First-principles data

## N-doped 2H-MoTe₂ (P63/mmc, 6.25% of Te sites substituted, 1.6×10²¹ cm⁻³), neutral dopants periodically arranged in the layered bulk, cell fixed to the undoped r2SCAN+rVV10 one, spin-orbit interaction omitted
LAK on r2SCAN+rVV10 geometries results
remark: not checked against measurements
calculated mean energy of the second-lowest impurity band in the gap (above the valence band edge): 1.18 eV
calculated bottom of the second-lowest impurity band in the gap (above the valence band edge): 0.87 eV
calculated top of the second-lowest impurity band in the gap (above the valence band edge): 1.34 eV
filling of the second-lowest impurity band in the gap: 0.0 %
share on N of the second-lowest impurity band in the gap: 0.0 %
share on N's neighbors of the second-lowest impurity band in the gap: 78 %